First-principles data

With DD-PBE0 on HSE06 geometries, we obtain for S on Si's site next to a vacancy of Si in diamond cubic Si in Fd-3m (charge +1, spin 1/2, about Cs symmetry, nucleus: Si with 4 Si at 2.35 to 2.36 Å, 3.83 Å from the atom with the most spin, mean of 2 alike) an atomic spin population (Voronoi partitioning) of 0.037 electrons.
Calculations on interstitial F complexed with interstitial H in m-hafnium dioxide (charge +1, spin 1/2, about C1 symmetry, nucleus: Hf with 7 O at 2.05 to 2.24 Å, 3.06 Å from the atom with the most spin) with DD-PBE0 on HSE06 geometries yield an atomic spin population (Voronoi partitioning) of -0.006 electrons.